Computed values

Calculations on InGa3Sb3As (Pm) with SG4 yield a formation energy of -0.1 eV/atom. Calculations on Sc₂C₃N₆ (No. 12) with PBEsol yield a formation energy of -0.8 eV/atom. With PBEsol, we obtain for MoWO₆ (No. 2) a formation energy of -2.1 eV/atom. Calculations on Ca₄ZnSe₅ (No. 119) with r2SCAN yield a formation energy of -1.7 eV/atom.